Calculated properties

[r²SCAN+rVV10] Mn2SnTe4 (Pnma): electrons per atom (filled shells, Mn 3d) = 5.4, band centre from the Fermi level (filled shells, Mn 3d) = -3.61 eV, electrons per atom (filled shells, Sn 5s) = 1.4, band centre from the Fermi level (filled shells, Sn 5s) = -8.59 eV, electrons per atom (filled shells, Sn 5p) = 2.3, electrons per atom (filled shells, Te 5s) = 1.8
[r²SCAN+rVV10] Ba2AlSe4 (P21/m): electrons per atom (filled shells, Ba 5p) = 6.0, band centre from the Fermi level (filled shells, Ba 5p) = -12.59 eV, electrons per atom (filled shells, Al 3p) = 1.8, electrons per atom (filled shells, Se 4p) = 5.0, band centre from the Fermi level (filled shells, Se 4p) = -2.07 eV
[r²SCAN] CaGdNi2Al4 (Amm2, orthorhombic): electrons per atom (filled shells, Al 3p) = 2.4, band centre from the Fermi level (filled shells, Al 3p) = -2.79 eV
[r²SCAN] IrAu4Zn5 (P4/mmm): electrons per atom (filled shells, Ir 5d) = 8.5, band centre from the Fermi level (filled shells, Ir 5d) = -2.52 eV, electrons per atom (filled shells, Au 5d) = 9.8, band centre from the Fermi level (filled shells, Au 5d) = -5.14 eV, electrons per atom (filled shells, Zn 3d) = 10, band centre from the Fermi level (filled shells, Zn 3d) = -7.72 eV
[r²SCAN+rVV10] Rb2PaUTe4 (P2/m, monoclinic): electrons per atom (filled shells, U 5f) = 3.1, band centre from the Fermi level (filled shells, U 5f) = -0.87 eV, electrons per atom (filled shells, Te 5s) = 1.7, band centre from the Fermi level (filled shells, Te 5s) = -11.51 eV, electrons per atom (filled shells, Te 5p) = 4.6, band centre from the Fermi level (filled shells, Te 5p) = -3.20 eV
[r²SCAN+rVV10] C18H20Au2N8 (P-1, triclinic): electrons per atom (filled shells, H 1s) = 0.6, band centre from the valence band top (filled shells, H 1s) = -5.43 eV
[r²SCAN+rVV10] Tl2BiInCl6 (R3, rhombohedral): electrons per atom (filled shells, Tl 6s) = 1.9, band centre from the valence band top (filled shells, Tl 6s) = -4.18 eV, electrons per atom (filled shells, Tl 6p) = 0.7, electrons per atom (filled shells, Bi 6s) = 2.0, band centre from the valence band top (filled shells, Bi 6s) = -10.13 eV, electrons per atom (filled shells, Bi 6p) = 1.8
[r²SCAN] Sc2Ir5SiB2 (P4/mbm, tetragonal): electrons per atom (filled shells, Sc 3d) = 1.9, band centre from the Fermi level (filled shells, Sc 3d) = -3.50 eV, electrons per atom (filled shells, Ir 5d) = 7.9, band centre from the Fermi level (filled shells, Ir 5d) = -4.01 eV, electrons per atom (filled shells, Si 3p) = 2.9, band centre from the Fermi level (filled shells, Si 3p) = -5.32 eV
[r²SCAN] SrGa3(BO3)4 (R32): electrons per atom (filled shells, O 2p) = 4.9, band centre from the Fermi level (filled shells, O 2p) = -2.84 eV
[r²SCAN] Zr8Sn2C3N3 (P-3m1, trigonal): electrons per atom (filled shells, Zr 4d) = 2.8, band centre from the Fermi level (filled shells, Zr 4d) = -3.40 eV, electrons per atom (filled shells, Sn 5s) = 1.4, band centre from the Fermi level (filled shells, Sn 5s) = -7.85 eV, electrons per atom (filled shells, Sn 5p) = 2.8, band centre from the Fermi level (filled shells, Sn 5p) = -3.32 eV
[r²SCAN+rVV10] Sr2GaSnSe5 (Cmc21): electrons per atom (filled shells, Se 4p) = 4.8, band centre from the Fermi level (filled shells, Se 4p) = -2.74 eV
[r²SCAN] CdUTiO6 (P-31c): electrons per atom (filled shells, Ti 3d) = 1.9, band centre from the valence band top (filled shells, Ti 3d) = -2.90 eV, electrons per atom (filled shells, O 2p) = 4.7, band centre from the valence band top (filled shells, O 2p) = -2.24 eV
[r²SCAN] SrCa8Ag2 (C2/m, monoclinic): electrons per atom (filled shells, Ag 4d) = 9.9, band centre from the Fermi level (filled shells, Ag 4d) = -5.05 eV
[r²SCAN+rVV10] WOBr4 (I4, tetragonal): electrons per atom (filled shells, W 5d) = 3.7, band centre from the valence band top (filled shells, W 5d) = -3.85 eV, electrons per atom (filled shells, O 2p) = 4.7, band centre from the valence band top (filled shells, O 2p) = -4.51 eV, electrons per atom (filled shells, Br 4p) = 5.2, band centre from the valence band top (filled shells, Br 4p) = -1.60 eV
[r²SCAN] LaY6Al2 (C2/m, monoclinic): electrons per atom (filled shells, La 5d) = 2.3, band centre from the Fermi level (filled shells, La 5d) = -1.33 eV, electrons per atom (filled shells, La 4f) = 0.1, band centre from the Fermi level (filled shells, La 4f) = -0.85 eV, electrons per atom (filled shells, Y 4d) = 2.0, band centre from the Fermi level (filled shells, Y 4d) = -1.18 eV
[r²SCAN+U] AgCuPO4 (Pbca): electrons per atom (filled shells, Ag 4d) = 9.9, band centre from the valence band top (filled shells, Ag 4d) = -1.36 eV, electrons per atom (filled shells, Cu 3d) = 9.2, band centre from the valence band top (filled shells, Cu 3d) = -3.96 eV, electrons per atom (filled shells, P 3p) = 1.1, band centre from the valence band top (filled shells, P 3p) = -6.05 eV
[r²SCAN] MgNiCu4Zn2 (P4/mmm): electrons per atom (filled shells, Ni 3d) = 9.0, band centre from the Fermi level (filled shells, Ni 3d) = -1.52 eV, electrons per atom (filled shells, Cu 3d) = 9.8, band centre from the Fermi level (filled shells, Cu 3d) = -3.32 eV, electrons per atom (filled shells, Zn 3d) = 10, band centre from the Fermi level (filled shells, Zn 3d) = -7.70 eV
[r²SCAN] YScNi2 (Fm-3m, cubic): electrons per atom (filled shells, Y 4d) = 2.5, band centre from the Fermi level (filled shells, Y 4d) = -2.34 eV, electrons per atom (filled shells, Sc 3d) = 1.8, band centre from the Fermi level (filled shells, Sc 3d) = -2.05 eV, electrons per atom (filled shells, Ni 3d) = 8.9, band centre from the Fermi level (filled shells, Ni 3d) = -1.94 eV
[r²SCAN] Ta6V3Ni3C2 (Imm2, orthorhombic): electrons per atom (filled shells, C 2p) = 3.3, band centre from the Fermi level (filled shells, C 2p) = -4.66 eV
[r²SCAN] Sc3MgHf2 (P4/mmm, tetragonal): electrons per atom (filled shells, Sc 3d) = 1.9, band centre from the Fermi level (filled shells, Sc 3d) = -1.06 eV, electrons per atom (filled shells, Hf 5d) = 3.2, band centre from the Fermi level (filled shells, Hf 5d) = -1.13 eV
[r²SCAN] LaIrCN (P4/nmm, tetragonal): electrons per atom (filled shells, La 5d) = 1.8, band centre from the Fermi level (filled shells, La 5d) = -3.73 eV, electrons per atom (filled shells, La 4f) = 0.2, band centre from the Fermi level (filled shells, La 4f) = -2.84 eV, electrons per atom (filled shells, Ir 5d) = 7.8, band centre from the Fermi level (filled shells, Ir 5d) = -3.84 eV
[r²SCAN] MnNi3Al4 (Pmmm, orthorhombic): electrons per atom (filled shells, Mn 3d) = 5.9, band centre from the Fermi level (filled shells, Mn 3d) = -2.54 eV, electrons per atom (filled shells, Ni 3d) = 9.0, band centre from the Fermi level (filled shells, Ni 3d) = -2.37 eV, electrons per atom (filled shells, Al 3p) = 2.4, band centre from the Fermi level (filled shells, Al 3p) = -4.42 eV
[r²SCAN+rVV10] LiSbAt4 (C2/m): electrons per atom (filled shells, Sb 5s) = 2.0, band centre from the valence band top (filled shells, Sb 5s) = -8.54 eV, electrons per atom (filled shells, Sb 5p) = 2.6, band centre from the valence band top (filled shells, Sb 5p) = -3.55 eV, electrons per atom (filled shells, At 6p) = 5.3, band centre from the valence band top (filled shells, At 6p) = -1.71 eV
[r²SCAN+U] TaVMoO6 (P-31c, trigonal): electrons per atom (filled shells, Ta 5d) = 2.3, band centre from the Fermi level (filled shells, Ta 5d) = -5.64 eV, electrons per atom (filled shells, V 3d) = 3.1, band centre from the Fermi level (filled shells, V 3d) = -2.61 eV, electrons per atom (filled shells, Mo 4d) = 3.7, band centre from the Fermi level (filled shells, Mo 4d) = -4.07 eV